First-principles data

Formula & System & Method & Remark & ²H QCC (C_Q) [MHz] & EFG asymmetry parameter η \\
\hline
amorphous indium gallium zinc oxide with an atomic ratio of In:Ga:Zn = 3:1:1 & H atom (neighbours Zn at 1.78 Å (which has 3 O), In at 1.91 Å (4 O); nearest O at 2.67 and 2.74 Å) at an O vacancy holding one H (charge +1; as H on metal; the missing O was bonded to 1 In and 3 Zn; nearest metals In at 2.0 Å, Zn at 2.1 Å, Zn at 2.2 Å, Zn at 2.7 Å and Zn at 3.2 Å) & r²SCAN & such values missed their lab check, which had only other elements; a learned potential made the glass & 0.060 & 0.11 \\
amorphous In-Zn oxide (In:Zn = 2:1) & H atom (neighbours In at 1.82 Å (which has 4 O), In at 2.10 Å (6 O); nearest O at 2.42 and 2.65 Å) at interstitial H (charge -1; as H on metal; nearest metals In at 1.8 Å, In at 2.1 Å, In at 2.7 Å, Zn at 3.1 Å and Zn at 3.4 Å) & HSE06 on r2SCAN geometries & such values missed their lab check, which had only other elements; a learned potential made the glass; usually not the lowest form at this charge & 0.041 & 0.66 \\
amorphous indium gallium zinc oxide with an atomic ratio of In:Ga:Zn = 2:2:1 & H atom (of a hydroxyl; nearest O at 0.980 and 1.79 Å; its O has In at 2.15 Å (which has 5 O), In at 2.22 Å (7 O)) at interstitial H (charge -1; as a hydroxyl; nearest metals Zn at 2.4 Å, In at 2.7 Å, In at 2.8 Å, Ga at 2.9 Å and In at 3.1 Å) & HSE06 on r2SCAN geometries & such values missed their lab check, which had only other elements; a learned potential made the glass; metals trap two of the electrons, and in HSE06 such forms are almost never as stable as charge +1 & 0.244 & 0.05 \\
In-Zn-O in the amorphous phase (In:Zn at. ratio 1:1) & H atom (of a hydroxyl; nearest O at 1.007 and 1.60 Å; its O has In at 2.20 Å (which has 4 O), In at 2.24 Å (6 O), In at 2.27 Å (5 O)) at interstitial H (charge -1; as a hydroxyl; nearest metals Zn at 2.3 Å, In at 2.5 Å, In at 2.6 Å, In at 2.8 Å and In at 2.8 Å) & LAK on r2SCAN geometries & such values missed their lab check, which had only other elements; a learned potential made the glass; metals trap two of the electrons, and in HSE06 such forms are almost never as stable as charge +1; includes a lasting rearrangement of the glass & 0.171 & 0.08 \\
amorphous indium gallium zinc oxide with an atomic ratio of In:Ga:Zn = 4:2:3 & H atom (neighbours Zn at 1.70 Å (which has 3 O), Zn at 1.71 Å (3 O); nearest O at 2.70 and 2.88 Å) at an O vacancy holding one H (charge +1; as H on metal; the missing O was bonded to 1 In, 1 Ga and 2 Zn; nearest metals Zn at 1.8 Å, Zn at 2.1 Å, In at 2.5 Å, Ga at 2.9 Å and Zn at 3.4 Å) & r²SCAN & such values missed their lab check, which had only other elements; a learned potential made the glass & 0.079 & 0.05 \\
amorphous indium gallium zinc oxide with an atomic ratio of In:Ga:Zn = 1:3:2 & H atom (neighbours Ga at 1.57 Å (which has 3 O); nearest O at 2.54 and 2.74 Å) at interstitial H (charge -1; as H on metal; nearest metals Ga at 1.6 Å, Ga at 2.4 Å, Zn at 2.4 Å, Ga at 2.8 Å and Zn at 2.9 Å) & HSE06 on r2SCAN geometries & such values missed their lab check, which had only other elements; a learned potential made the glass; usually not the lowest form at this charge; includes a lasting rearrangement of the glass & 0.070 & 0.05 \\
amorphous indium gallium zinc oxide with an atomic ratio of In:Ga:Zn = 4:1:1 & H atom (neighbours In at 1.79 Å (which has 4 O), In at 2.39 Å (5 O); nearest O at 2.62 and 2.63 Å) at an O vacancy holding one H (charge +1; as H on metal; the missing O was bonded to 4 In; nearest metals In at 2.0 Å, In at 2.3 Å, In at 2.6 Å, In at 2.6 Å and In at 3.5 Å) & HSE06 on r2SCAN geometries & such values missed their lab check, which had only other elements; a learned potential made the glass & 0.055 & 0.10 \\
amorphous indium gallium zinc oxide with an atomic ratio of In:Ga:Zn = 1:1:2 & H atom (of a hydroxyl; nearest O at 1.033 and 1.51 Å; its O has Ga at 1.88 Å (which has 4 O), Zn at 2.03 Å (3 O), In at 2.30 Å (6 O)) at interstitial H (charge -1; as a hydroxyl; nearest metals Ga at 2.3 Å, Zn at 2.4 Å, Zn at 2.5 Å, Ga at 2.6 Å and In at 2.8 Å) & LAK on r2SCAN geometries & such values missed their lab check, which had only other elements; a learned potential made the glass; metals trap two of the electrons, and in HSE06 such forms are almost never as stable as charge +1; includes a lasting rearrangement of the glass & 0.123 & 0.03 \\
Ga-Zn-O in the amorphous phase (Ga:Zn at. ratio 1:5) & H atom (neighbours Zn at 1.65 Å (which has 3 O), Zn at 1.80 Å (3 O); nearest O at 2.51 and 2.60 Å) at interstitial H (charge -1; as H on metal; nearest metals Zn at 1.6 Å, Zn at 1.8 Å, Zn at 2.6 Å, Ga at 2.9 Å and Zn at 3.2 Å) & LAK on r2SCAN geometries & such values missed their lab check, which had only other elements; a learned potential made the glass; usually not the lowest form at this charge & 0.076 & 0.12 \\
a-InGaZnO$_{4}$ at a low density of 4.75 g/cm³ & H atom (neighbours Ga at 1.61 Å (which has 3 O), Zn at 1.74 Å (3 O); nearest O at 2.71 and 2.78 Å) at an O vacancy holding one H (charge -1; as H on metal; the missing O was bonded to 2 Ga and 1 Zn; nearest metals Zn at 1.7 Å, Ga at 1.7 Å, Ga at 2.9 Å, Ga at 3.5 Å and In at 3.8 Å) & LAK on r2SCAN geometries & such values missed their lab check, which had only other elements; a learned potential made the glass; metals trap two of the electrons, and in HSE06 such forms are almost never as stable as charge +1 & 0.083 & 0.24 \\
amorphous indium gallium zinc oxide with an atomic ratio of In:Ga:Zn = 2:3:1 & H atom (neighbours Ga at 1.58 Å (which has 2 O), In at 2.17 Å (5 O); nearest O at 2.40 and 2.66 Å) at an O vacancy holding two H (charge 0; as two H on metals; the missing O was bonded to 2 In, 1 Ga and 1 Zn; nearest metals In at 1.8 Å, Ga at 2.1 Å, Zn at 2.4 Å, In at 2.4 Å and In at 3.4 Å) & HSE06 on r2SCAN geometries & such values missed their lab check, which had only other elements; a learned potential made the glass & 0.084 & 0.07 \\
amorphous In2O3 & H atom (of a hydroxyl; nearest O at 0.976 and 2.17 Å; its O has In at 2.17 Å (which has 6 O), In at 2.37 Å (6 O), In at 2.45 Å (5 O)) at an O vacancy holding two H (charge +2; as one H on metal and a hydroxyl; the missing O was bonded to 4 In; nearest metals In at 2.0 Å, In at 2.3 Å, In at 2.4 Å, In at 3.0 Å and In at 3.7 Å) & LAK on r2SCAN geometries & such values missed their lab check, which had only other elements; a learned potential made the glass & 0.265 & 0.05 \\